We ran DFT (r2SCAN) on an O atom (bonded to 3 In and 1 Ga at 1.87 to 2.30 Å) in amorphous In-Ga mixed oxide with a molar In-to-Ga ratio of 2:1 (non-defective cell, melt-quench realization 7) (remark: such values missed their lab check; a learned potential made the glass) and found that its ¹⁷O quadrupolar coupling constant C_Q is 3.64 MHz and its asymmetry parameter of the nuclear quadrupole interaction is 0.55.

When the recoil ejection of SiF from the surface of Si(110), with one H on each top Si atom, then modified (H replaced by F: 7.2 per nm²) (kick along the outward normal to the group SiF as a whole, which has 3 Si-Si bonds to the surface and whose Si lies 1.33 Å below the highest atom, 1.25 nm² cell at 0 K) is calculated with PBEsol on r²SCAN geometries (remark: the same calculation in r2SCAN missed its lab check on differences between elements' cohesive energies), the energy to remove a neutral SiF fragment to infinity without any relaxation is 6.39 eV.

We ran LAK on r²SCAN geometries on Mg-substituted AlSb (F-43m, 1.56% Mg occupancy on the Al site, 2.7×10²⁰ cm⁻³) (neutral dopants in a periodic supercell, lattice constants fixed at the undoped r2SCAN+rVV10 values, without SOC) (remark: not checked against measurements) and found that its VBM position above EF in the charged, jellium-compensated undoped cell with the same hole count is 0.115 eV.

We ran DFT (r2SCAN) on an O atom (of a hydroxyl; neighbours Zn at 1.96 Å (which has 4 O), In at 2.03 Å (4 O); H at 0.993 Å; 0.99 Å from the defect) at interstitial H (charge +1; as a hydroxyl; nearest metals Zn at 2.5 Å, Ga at 2.7 Å, In at 2.8 Å, Zn at 3.0 Å and Zn at 3.1 Å) in amorphous In-Ga-Zn oxide (In:Ga:Zn = 1:3:6) (remark: such values missed their lab check; a learned potential made the glass) and found that its ¹⁷O quadrupolar coupling constant C_Q is 6.93 MHz and its asymmetry parameter of the nuclear quadrupole interaction is 0.71.

We ran rev-vdW-DF2 on the band of the symmetric N-H stretch of NH2 bonded to Si (2 modes per cell) at the reacting site before the step N-H* + HfCl4 → N-HfCl3* + HCl on amorphous Si3N4 with surface NH2 (4.3 nm⁻²) and NH (4.3 nm⁻²) (simulation cell of 1.2 nm²) (remark: one small patch, and a learned potential made the glass) and found that its average length of the bonds undergoing the stretching vibration is 1.022 Å.

When Ir(100) with subsurface interstitial B (B in its lowest-energy position at 2.15–4.3 Å depth, 1.7 atoms nm⁻²) is calculated with rev-vdW-DF2 (remark: this method missed its lab check on pure metals; the real surface reconstructs, unlike this one), the E_abs(B) vs. BH3(g) − 3/2 H2(g) (exothermic if < 0) is -0.41 eV and the energy relative to the B adatom is 2.05 eV.

We ran DD-PBE0 on HSE06 geometries on a vacant Al site adjacent to S incorporated on the N sublattice in wurtzite aluminium nitride (charge +1, spin 3/2, about Cs symmetry, nucleus: Al with 4 N at 1.88 to 1.89 Å, 1.88 Å from the atom with the most spin, mean of 2 alike, the lower in isotropic coupling's size of 2 such) (remark: the ground state is unsure) and found that its ²⁷Al quadrupolar coupling constant is 3.96 MHz and its Voronoi spin population of the atom is 0.001 electrons.

When the elementary step AlH(CH3)2* → AlH(CH3)* + CH3* over the Al termination of Al3Ti(110) in the presence of preadsorbed chlorine (10.0 atoms/nm²) (A = 1.4 nm²) is calculated with harmonic transition-state theory on RPBE//rev-vdW-DF2 (remark: the surface itself rearranges; the layer rearranges into a lower form than its reference; an adsorbed state may be short-lived; the layer has a lower arrangement that the search missed; may include a further rebuilding of the surface; only an estimate, as no saddle converged), the log10 of the reverse rate constant in s⁻¹ at 300 °C, per site at unit coverages is 7.5.

We ran r²SCAN on r²SCAN+rVV10 geometries on intact adsorbed H2S on clean Si0.5Ge0.5(100)-p(2×2) with buckled dimers (surface coverage 0.82 nm⁻²) (remark: one random arrangement of the alloy; at best metastable, as a reacted form is lower) and found that its ΔE_vac (adsorbate-covered minus adsorbate-free surface) is -0.41 eV.

When Ge on Bi's site in BiSbTe3 (P2/m) (an ordered alloy) is calculated with r²SCAN+rVV10, the germanium Bader net charge at a total defect charge of -1 is 0.43 e.

We ran ωB97M-V/SMD//B3LYP-D4 on the first transition state (TS1) for breaking the Si-N bond of the Si3N4 model cluster Si(OH)3-NHSiH3 with HF2⁻(aq) (no further explicit waters, etchant at 1 mol/L, associative path; at this point: Si-F forms) and found that its Si–N(leaving group) Wiberg bond index is 0.75, its intrinsic atomic orbital (IAO) charge on the Si center is 1.86 e, its intrinsic atomic orbital (IAO) charge of the departing nitrogen is -1.20 e and its Wiberg bond order of the Si–F bond being formed is 0.25.

We ran r²SCAN ΔSCF on r²SCAN+rVV10 geometries on an F atom (in C5HF6O2; bonded to C; one of 6 alike) of reacted hexafluoroacetylacetone (enol) (split into C5HF6O2 (on Si) and H (on O)) on dried non-crystalline SiO2 with strained, surface-exposed Si and free OH at an areal density of 1.4 nm⁻² (surface coverage 0.69 nm⁻²) (remark: not checked against measurements; one small patch, and a learned potential made the glass; the surface is metastable, as it has a lower form; other products may be lower) and found that its F 1s chemical shift relative to F bonded to C in gas-phase Hhfac, mean over 6 alike atoms is -0.69 eV, its initial-state part of the F 1s shift (relative to F bonded to C in gaseous Hhfac, a mean over 6 such atoms) is -0.08 eV and its final-state (screening) part of the F 1s shift (relative to F bonded to C in gaseous Hhfac, a mean over 6 such atoms) is -0.61 eV.

We ran rev-vdW-DF2 on an ordered monolayer of the amine C6H7N (R-NH2 → RNH2*, R = phenyl) on bare β-Ga2O3(010) (remark: not checked against measurements; the uncoated surface has a lower, rebuilt form; a small difference, which magnifies errors) and found that its energy change per molecule added on taking the packing density from 1.46 to 2.91 per nm² (negative if energy is released) is -1.6 eV and its energy change per molecule added on taking the packing density from 2.91 to 4.37 per nm² (negative if energy is released) is -1.5 eV.

We ran HSE06 on r²SCAN geometries on an O atom (bonded to 1 In, 2 Ga and 1 Zn at 1.91 to 2.42 Å) in amorphous In-Ga-Zn oxide (In:Ga:Zn = 2:3:1) (defect-free, quenched sample 4) (remark: such values missed their lab check; a learned potential made the glass) and found that its ¹⁷O quadrupolar coupling constant C_Q is 2.94 MHz.

We ran PBEsol + harmonic transition-state theory on rescaled r²SCAN geometries and vibrations on interstitial B (B_{i}) diffusion in ZrSi2 (zirconium disilicide) (Cmcm) (B on the Si site with that Si atom displaced, slowest direction, along [010]) (remark: not checked against measurements; one saddle of the network is mostly a move of host atoms, with an assumed prefactor; an unconverged hop may be higher; most of the impurity would be trapped at vacancies, so a measured diffusivity would be lower) and found that its common logarithm of the diffusion constant in m² s⁻¹ at 100 °C is -23.4, its common logarithm of the diffusion constant in m² s⁻¹ at 400 °C is -15.7, its common logarithm of the diffusion constant in m² s⁻¹ at 800 °C is -12.1, its activation energy for diffusion from the Arrhenius slope at 400 °C is 1.28 eV and its base-10 logarithm of the Arrhenius prefactor for diffusion in m²/s at 400 °C is -6.1.

We ran rev-vdW-DF2//r²SCAN+rVV10 on the removal of one surface atom as ZrBr4(g) on rearranged configuration of clean monoclinic ZrO2(001) after HBr adsorption at 11.2 molecules/nm² (cell area 1.07 nm²) (remark: not checked against measurements; a rebuilt layer, which a real surface needn't reach; an upper bound) and found that its E_rem, lowest value among the sites found, any ligands sourced from the surface is 1.37 eV.

When CH3O on the (0001) surface of ruthenium precovered with 2.9 PF3 species per nm² (A = 1.02 nm²) is calculated with rev-vdW-DF2, the shortest O–Ru bond length between adsorbate and surface is 2.16 Å, the d(C–H) in the adsorbate is 1.10 Å and the d(C–O) in the adsorbate is 1.44 Å.

When the aqueous cleavage of the Ga-O bond of Ga(OH)2(H2O)-OIn(OH)2(H2O) (a cluster model of an oxide of In, Ga, Zn or Sn, such as IGZO or ITO) by HF2⁻ (3 added explicit waters, c(etchant) = 1 mol/L, via initial addition of the new group to the metal) is calculated with ωB97M-V/C-PCM//B3LYP-D4 (remark: this method missed its lab check; the change with temperature is unreliable; rough, as its top isn't a saddle; the metal has fewer neighbors than in many solids, so may react far more easily than its film; the metal may hold too few waters; ωB97M-V's barriers on metals are below measured ones; forms with a further bridge, which can be much lower, were left out), the decadic logarithm of the Eyring–Polanyi rate per bond in s⁻¹ at 80 °C with etchant at 1 mol dm⁻³ is 8.1.

When the second intermediate in the aqueous oxidation of the In-P bond of In(OH)2(H2O)-PH2 (a cluster model of InP) by Br2 (3 further explicit waters, etchant at 1 mol/L, multistep oxidation; at this point: with the bond whole and no new group other than water on the metal after the oxidant has split) is calculated with B3LYP-D4/C-PCM, the In(central)–P(leaving) bond length is 2.867 Å.

We ran HSE06 on r²SCAN+rVV10 geometries on an isolated Al2O3(001) slab of 6 cation layers built from the θ phase (C2/m) (indexed with a = 11.8 Å, b = 2.9 Å, c = 5.6 Å, clean slab biaxially strained by -2%) (remark: this method missed its lab check; the k-mesh can miss a band edge) and found that its bulk-referenced ionization potential (average of the two surfaces) is 11.17 eV.

When a top Mg atom (originally bonded to 5 F) carrying 2 dmae (the surface has 2 F fewer; dmae = 2-dimethylaminoethoxide) on (110) facet of MgF2 (cell area 1.58 nm²) is calculated with r²SCAN+rVV10 (remark: a state may be metastable), the Bader charge of the Mg atom is 1.78 e, the sum of the Bader charges of the ligands is -1.68 e, the displacement of the Mg atom away from the surface is 0.08 Å, the shortest surface bond of the Mg atom is 1.92 Å and the number of surface bonds retained by the Mg atom is 3.

When a C dangling bond (backed by three C, a C on a Si site of the top layer) with added SH near the interface of SiO2 on the polar faces of 4H-SiC (model 4) (depth 1.1 Å in the 4H-SiC, SiO2 on Si-face (0001), interface 1) is calculated with DFT (r2SCAN) (remark: one site in one model; its depth differs with its charge; this method missed its lab check), the equilibrium S-H bond length, charge state 0 is 1.331 Å, the harmonic S–H stretching wavenumber in charge state 0 is 2741 1/cm, the anharmonic S–H stretch-mode frequency at charge state 0 is 2631 1/cm, the harmonic S–²H stretching frequency, charge state 0 is 1968 1/cm and the anharmonic S-deuterium stretching vibrational frequency in the 0 charge state is 1911 1/cm.

When a shorted capacitor of tetragonal (P4mm) BaTiO3 (001) between Pd(001) electrodes (17 cation planes thick, ending in BaO, fcc Pd strained to fit the film, abrupt single-domain model) is calculated with self-consistent HSE06 on r²SCAN+rVV10 geometries (remark: the same calculation in HSE06 missed its lab check; a hybrid is unreliable in the metal), the Schottky barrier for electrons ΦBn (P away from the contact) is 1.72 eV, the electron injection barrier at the electrode to which the polarization points is 1.43 eV, the Schottky barrier for holes ΦBp (P away from the contact) is 1.60 eV and the hole SBH at the interface on the head side of the polarization vector is 1.89 eV.

We ran r²SCAN with HSE06 band edges on W incorporated on the La sublattice in rhombohedral lanthanum aluminum oxide (remark: spin-orbit coupling matters here, and is left out; less sure for a partly filled d or f shell; r2SCAN misplaces the host's 4f levels; the host's gap may be too narrow) and found that its (+3/+1) CTL above the VBM is 2.49 eV, its (+3/+1) CTL below the CBM is 2.83 eV, its (+1/0) CTL above the VBM is 3.82 eV, its (+1/0) CTL below the CBM is 1.50 eV, its (0/-1) CTL above the VBM is 4.72 eV and its (0/-1) CTL below the CBM is 0.60 eV.